Simulation summary

- tetragonal intermetallic LaLu$_2$Ga$_2$ (I4/mmm): hybrid DFT (HSE06) V/N 26.6 Å3/atom
- AuAlS2 (P42/m): TASK electron effective mass m* 0.50 mₑ
- tetragonal intermetallic Cu$_3$Al (I4/mmm): DFT-LDA lowest zone-center optical phonon frequency (negative if imaginary) 166.3 cm^-1
- V4B2SnGe (P-6m2): DFT (r2SCAN) density of electronic states g(E) within roughly 0.2 eV on either side of the Fermi level 0.672 states/eV per atom
- tetragonal intermetallic LuTi$_2$Ga$_4$ (I4/mmm), +3.6% uniaxial strain along [001]: DFT (r2SCAN) lowest zone-center optical phonon frequency (negative if imaginary) 62.60 cm^-1
- rock-salt ZrN (Fm$\bar{3}$m), +1.6% biaxial strain in the (110) plane: DFT-LDA density of electronic states g(E) within roughly 0.2 eV on either side of the Fermi level 0.323 states/eV per atom, ⟨v$_F$⟩ 10.22 10⁵ m/s, strain energy 8.991 meV atom⁻¹, average in-plane stress (tensile positive) 7.953 GPa
- monoclinic lanthanum yttrium indium sulfide (LaY$_3$In$_4$S$_{12}$) (Pm): hybrid DFT (HSE06) (remark: doubtful: it includes the strain energy of another functional's geometry) ΔE$_{mix}$ vs. Pnma YInS$_3$ and Pnma LaInS$_3$ 3.086 meV atom⁻¹
- monoclinic InAl$_3$AsSb$_3$ (Cm), at 2 GPa: r²SCAN+D3(BJ) calculated bandgap 0.82 eV